First-principles data

According to r²SCAN, Ni substituting for Zn (8-fold site) in Pd4Zn2SnGe (P4/mmm) (1 in 8) has an average DOS within approximately ±0.4 eV of the Fermi level of 0.398 states/eV per atom.

According to WC, a neutral Pt vacancy (site 1 of 3) in Ca2Pt4AuSn3 (P-4m2) (30-atom cell, from the pure elements) (remark: doubtful: it includes the strain energy of another functional's geometry) has a defect formation energy of 1.22 eV.

According to MACE-MPA-0 (machine-learned potential), V_Al^{0} in rhombohedral TiRu4NiAl2 (R-3m, rhombohedral) (vs. pure elements, 32 atoms/cell) has a defect formation energy of 4.05 eV.

At the PBEsol level, Sb_As^{0} (site 1 of 2) in orthorhombic Ga7PAs2Sb4 (Imm2, orthorhombic) (vs. pure elements, 28 atoms/cell) shows a defect formation energy of 0.38 eV.

According to MS-B86bl, the (100) surface of NbPt3 (Pmmn) (6.8 Å film) has a workfunction of 5.02 eV.

According to r2SCAN+rVV10, the (100) surface plane of tetragonal Ag2GaBS4 (I-4, tetragonal) (t_film = 5.5 Å) has an E_vac − E_CBM of 3.79 eV.

According to r²SCAN, monoclinic BeAs2 (P2_1/c, monoclinic) has a computed E_g (direct) of 1.117 eV.

According to PBEsol, P_Si in tetragonal GeSiC (I-4m2, tetragonal) (1 out of 10) has a substitution energy E_sub of 0.93 eV.

At the r²SCAN level, Rh3CuGa4 (P4/mmm) shows an average volume per atom of 13.5 Å3/atom.

At the r²SCAN level, the (010) surface of FrRbCu2Te2 (Cm) (8.7 Å film) shows an ionization potential (IP) of 4.05 eV.

According to r2SCAN-L, the (11-20) surface plane of rhombohedral ordered In0.5Al0.5Se (R3m, rhombohedral) (t_film = 9.3 Å) has a computed E_g (direct) of 0.877 eV.

According to HSE06, P_S (next to 1 Hf and 2 Sn) in a sheet of HfSnS4 (12.5% P doping) (remark: doubtful) has an E_vac − E_CBM of 5.65 eV.

At the optB88-vdW level, the (10-10) surface of Ca3AuIn3Ge2 (P-62m) (6.3 Å film) shows a workfunction of 3.62 eV.

At the HISS level, the (100) surface plane of tetragonal GaAl2AsSb2 (I-4m2, tetragonal) (t_film = 6.4 Å) shows a computed E_g (direct) of 1.173 eV.

According to r²SCAN, rhombohedral Ca4Zn3Sn (R-3m, rhombohedral) has a length of lattice vector a of 5.225 Å and a cell parameter along the c axis of 25.83 Å.

According to N12, V_Pt^{0} (10-fold site) in hexagonal LaPt4Zn6 (P-6m2, hexagonal) (vs. pure elements, 33 atoms/cell) (remark: doubtful: it includes the strain energy of another functional's geometry) has a defect formation energy of 2.07 eV.